trigonal EuCd2P2 (P-3m1) | r2SCAN | average Bader volume of Eu 20.2 Å^3 | average Bader volume of Cd 20.4 Å^3 | average Bader volume of P 27.4 Å^3